optB88-vdW run on Ca2Sn3O8 (C2/m), +2% uniaxial strain along [010], other dimensions held finished: E_strained − E_unstrained = 3.546 meV atom⁻¹, uniaxial stress (tension positive) = 3.895 GPa